Relaxed structures from a DFT study of the gas-phase ligand exchange Cu(acac)2 + AlI3 → Cu(acac)I + Al(acac)I2; acac: acetylacetonate

They can include metastable forms and fragments. Learned potentials proposed many of the starting structures.

The products' complex (1 Al, 10 C, 1 Cu, 14 H, 3 I and 4 O atoms, doublet), relaxed in ωB97X-D3(BJ):
33
pbc="F F F"
Cu -0.398 1.167 1.568
C -2.878 -1.374 -0.621
H -3.322 -0.661 -1.332
H -3.63 -2.116 -0.323
H -2.046 -1.882 -1.132
C -2.314 -0.616 0.556
O -1.513 0.325 0.25
C -2.693 -0.98 1.862
H -3.403 -1.799 1.975
C -2.278 -0.308 3.022
C -2.838 -0.702 4.364
H -2.011 -1.041 5.007
H -3.592 -1.495 4.287
H -3.281 0.186 4.841
O -1.431 0.646 3.052
C 4.392 1.948 -1.708
H 4.311 2.478 -2.665
H 4.302 2.677 -0.885
H 5.373 1.46 -1.617
C 3.304 0.938 -1.526
O 3.466 0.131 -0.532
C 2.177 0.929 -2.356
H 2.121 1.666 -3.155
C 1.052 0.133 -2.111
C -0.212 0.317 -2.886
H -0.597 -0.662 -3.205
H -0.077 0.977 -3.752
H -0.947 0.758 -2.192
O 1.004 -0.765 -1.184
Al 2.311 -1.133 -0.025
I 0.903 2.948 0.475
I 1.535 -0.754 2.316
I 3.209 -3.397 -0.366

The reactants' complex (1 Al, 10 C, 1 Cu, 14 H, 3 I and 4 O atoms, doublet), relaxed in ωB97X-D3(BJ):
33
pbc="F F F"
Cu 0.373 0.071 0.282
C 1.393 -0.251 4.302
H 2.469 -0.381 4.109
H 1.243 0.788 4.632
H 1.076 -0.939 5.097
C 0.639 -0.47 3.015
O 0.953 0.328 2.071
C -0.327 -1.488 2.938
H -0.482 -2.112 3.818
C -1.161 -1.698 1.828
C -2.224 -2.763 1.864
H -2.295 -3.254 2.843
H -1.986 -3.509 1.089
H -3.193 -2.317 1.595
O -1.099 -1.039 0.737
C -1.606 0.66 -3.416
H -2.481 0.196 -2.935
H -1.217 -0.059 -4.155
H -1.904 1.581 -3.934
C -0.561 0.922 -2.38
O -0.195 -0.138 -1.658
C 0.001 2.148 -2.173
H -0.313 2.968 -2.819
C 1.087 2.4 -1.248
C 1.879 3.666 -1.435
H 2.535 3.834 -0.571
H 1.208 4.526 -1.582
H 2.493 3.566 -2.345
O 1.421 1.634 -0.323
Al 0.352 -1.794 -2.201
I -1.585 -3.32 -2.355
I 1.553 -1.442 -4.346
I 1.955 -2.314 -0.342
